Calculated properties

compound	symmetry	case	functional	remark	energy relative to the Cm ordering with 44% unlike pairs [meV per atom]
MgO3Zn2	#8	Cm order with 39% unlike pairs	r2SCAN meta-GGA	doubtful: it includes the strain energy of another functional's geometry	0.547